Simulation summary

Q: What does HSE06-D3//r2SCAN+rVV10 give for SiH2(NMe2)2 adsorbed on hydroxylated anatase TiO2(001), with 4.7 terminal OH per nm² (coverage 0.78 × 10¹⁴ cm⁻², molecular state) (remark: not checked against measurements; the real surface's reconstruction is left out)?
A: The adsorption energy (negative if bound) is -1.50 eV.

Q: What does LDA give for Si-doped antipolar orthorhombic Pbca HfO2 with 6.25% of the cation sites occupied by Si (coherent with the (001) plane of the polar phase at +3% biaxial strain, in its own most stable orientation, one SQS supercell (Hf30Si2O64)) (remark: not checked against measurements)?
A: The shortest edge of the pseudocubic cell is 4.820 Å, the middle edge of the pseudocubic cell is 5.097 Å and the longest edge of the pseudocubic cell is 5.363 Å.

Q: What does r2SCAN+rVV10 give for the reaction SiH3(NiPr2) → SiH2(NiPr2)* + H* (SiH3(NiPr2) = (diisopropylamino)silane) at a full inhibitor layer of (dimethylamino)trimethylsilane (bound by SiMe3(NMe2) → SiC5H14N* + ½ H2; 2.0 per nm²) on bare W(110) (1.48 nm² cell) (remark: an unconfirmed saddle; the inhibitors move aside, over an unknown barrier)?
A: The Bader charge of the reacting Si atom at the transition state is 1.44 e and the Bader charge of the reacting H atom at the transition state is -0.46 e.

Task: estimate the HSE06 result for interstitial Mo in 4H-SiC in P63mc (4H polytype, neutral) (remark: from a small supercell, whose images affect the defect strongly).
Answer: on-site force constant of Mo (softest direction) 27.4 eV/Å², on-site force constant of Mo (intermediate direction) 50.6 eV/Å² and on-site force constant of Mo (stiffest direction) 50.6 eV/Å²

Task: estimate the r2SCAN+rVV10//rev-vdW-DF2 result for AlHCl adspecies on the Al termination of Al3Ti(110) (remark: the same calculation in rev-vdW-DF2 missed its lab check).
Answer: formation energy (against Al(s) and HCl(g)) -2.00 eV

Q: What does HSEsol give for Ta substituting for Ga (Ta(Ga)) in wurtzite GaN (minimum-energy configuration at every charge state) (remark: not checked against measurements)?
A: The transition level above valence band (+2/+1) is 2.93 eV, the pressure coefficient of the transition level's height above the valence band (+2/+1) is -4 meV/GPa and the pressure coefficient of the transition level's depth below the conduction band (+2/+1) is 41 meV/GPa.

Task: estimate the ωB97M-V//ωB97X-D3(BJ) result for the GeCl(NH2)2 + Cl channel of gas-phase GeCl2(NH2)2 dissociation (remark: not checked against measurements).
Answer: bond dissociation energy at 0 K 4.11 eV

Q: What does PBEsol ΔSCF on r2SCAN+rVV10 geometries give for a surface Co atom (bonded to 7 Si, and to Si of the adsorbate; 0.4 Å below the adsorbate-free surface's top heavy atom) beside intact adsorbed SiH2(NMe2)2 on Si-terminated bare CoSi2(111) surface (outermost trilayer Si-Co-Si) (0.91 nm⁻² coverage) (remark: its lab check passed, but had no case like this; partly dissociated, with a bond stretched by over 18%; its calibration, in a metal, may not carry over)?
A: The core-level Co 2p3/2 binding energy (from the Fermi level, calibrated to one measured line) is 778.68 eV.

Q: What does ωB97M-V/SMD//B3LYP-D4 with 12 explicit outer waters give for [Co(H2O)6]²⁺(aq) + C2H3N3(aq) ⇌ [Co(C2H3N3)(H2O)5]²⁺(aq) + H2O (ligand, in any protonation state: 1,2,4-triazole) (remark: this method missed its lab check; the method's mean absolute error on like measurements is 1.8 log units)?
A: The log10 of the binding constant at 25 °C is 2.8 and the standard Gibbs energy of reaction at 25 °C is -16.2 kJ/mol.

Task: estimate the transition-state theory on ωB97M-V//r2SCAN+rVV10 result for the reaction Ru(chd)(CO)3 → Ru(chd)(CO)2* + CO (Ru(chd)(CO)3 = tricarbonyl(1,3-cyclohexadiene)ruthenium) on SiOCH, modeled as methylated amorphous SiO2 with 2.8 Si-CH3 and 1.4 OH per nm² (1.45 nm² slab cell, gas phase at 10 Pa) (remark: not checked against measurements; one patch of a glass that a learned potential made; the slab may have a lower form; with estimated vibrations).
Answer: Arrhenius activation energy of desorption of the gaseous product (250 °C) 0.29 eV and log10 of the rate constant of desorption of the gaseous product in s⁻¹ (250 °C) 11.9

Task: estimate the HSE06 on r2SCAN geometries result for an O atom (bonded to 2 In, 1 Ga and 1 Zn; 2.96 Å from the defect) at an O vacancy (charge 0; the missing O was bonded to 3 In and 1 Zn; nearest metals In at 1.8 Å, In at 2.0 Å, Zn at 2.1 Å, In at 2.6 Å and Ga at 3.3 Å) in amorphous mixed oxide of indium, gallium and zinc in the atomic proportions 2:1:1 (remark: such values missed their lab check; a learned potential made the glass).
Answer: quadrupole coupling C_Q of ¹⁷O -5.92 MHz

Task: estimate the HSE06 on r2SCAN+rVV10 geometries result for Nd:ZrO2 in the antipolar Pbca phase, 6.25 cation% Nd, with compensating V_O on 1.56% of O sites (cell and ions relaxed to zero stress, single Zr30Nd2O63 SQS cell) (remark: not checked against measurements).
Answer: energy relative to the polar Pca21 phase -1.2 meV per formula unit